DFT results

Q: What does r2SCAN ΔSCF on r2SCAN+rVV10 geometries give for a surface Ru atom (bonded to 9 Ru, and to O and C of the adsorbate; 1.2 Å below the adsorbate-free surface's top heavy atom; one of 2 alike) beside intact adsorbed RuCpEt(CO)2 on Ru(0001)-(2×2) with 0.25 ML of O in hcp sites (surface coverage 0.99 nm⁻²) (remark: its lab check passed, but had no case like this; at best metastable, as a reacted form is lower)?
A: The Ru 3d5/2 XPS peak position on a Fermi-referenced binding-energy scale calibrated with one measured line is 279.78 eV, the Ru 3d5/2 binding energy shift relative to the substrate peak is -0.21 eV, the Ru 3d5/2 BE shift from the substrate line (initial-state part only) is -0.17 eV and the relaxation contribution to the Ru 3d5/2 chemical shift with respect to the substrate peak is -0.04 eV.